formula & space group & case & theory & remark & result \\
\hline
Au6Al & R-3 & - & mBEEF & - & reflectance at 589 nm 68.40 %; extinction coefficient at 589 nm 3.302; refractive index at 193 nm 1.703; extinction coefficient at 193 nm 1.574 \\
MoPt4Ni3 & I4/mmm & - & EAM (force field) & - & bulk modulus 208 GPa \\
Ni2 Se6 V1 & C2/m, no. 12 & - & rVV10 & - & bulk modulus 42 GPa \\
Cs4 Cu1 K1 O2 Se1 & P4/mmm, no. 123 & - & r2SCAN & - & volume 34.6 Å³/atom \\
Cr1 N4 Nb3 & R-3m, no. 166 & - & PBEsol & doubtful & density of states within about 0.2 eV of the Fermi level 0.490 states/eV per atom; largest spin moment on one atom 2.118 μB \\
PdAuAg2Sn6 & P2 & - & HSE06 & - & calculated band gap 0.00 eV \\
Cd1 Hg2 Mg2 Te5 & C2, no. 5 & - & CAM-B3LYP & - & calculated band gap 3.92 eV \\
magnesium orthosilicate & P-3m1, no. 164 & -1.6% biaxial strain in the (0001) plane & PBEsol & - & hole mass (harmonic mean over directions) 3.329 m_e; energy relative to the unstrained cell 4.464 meV/atom; mean in-plane stress, positive in tension -4.033 GPa \\
Ge3 O8 Pb1 & C2/m, no. 12 & - & MACE-MPA-0 (machine-learned potential) & - & bulk modulus 169 GPa \\
Al3 Ga2 P5 & R3m, no. 160 & +1.2% uniaxial strain along [11-20] & PET-MAD-S 1.6 (machine-learned potential) & - & energy relative to the unstrained cell 1.149 meV/atom; uniaxial stress, positive in tension 1.484 GPa \\
C3 Te8 & P-1, no. 2 & - & r²SCAN+D3(BJ) & - & density 5.411 g/cm³; mean distance to the nearest neighbour 2.137 Å; lattice constant a 4.715 Å; lattice constant b 10.66 Å; lattice constant c 13.36 Å; mean distance from the Te site to its first shell of neighbours 2.418 Å \\
Ca1 F1 Mg1 P1 & P4/nmm, no. 129 & - & LDA & - & mean electron effective mass 0.37 m_e \\
Ag2ZnBr2I2 & P1 & - & HSE06 & - & calculated smallest direct gap 3.200 eV; shear modulus (Hill average) 5.98 GPa; Young's modulus (Hill average) 15.52 GPa; Poisson's ratio (Hill average) 0.298; longitudinal speed of sound in a polycrystal 2.083 km/s; transverse speed of sound in a polycrystal 1.117 km/s \\
O6 Pb3 Sn1 & R3, no. 146 & - & HSE06 & - & calculated band gap 2.84 eV \\
Co1 Ir2 W1 & I4/mmm, no. 139 & spins up-up-down-down & LDA & - & density of states within about 0.4 eV of the Fermi level 0.960 states/eV per atom; largest spin moment on one atom 0.897 μB; energy relative to the parallel start 8.467 meV per Co atom \\
Ca2RuSbO6 & C2/m & - & HSE06 & - & calculated band gap 1.72 eV \\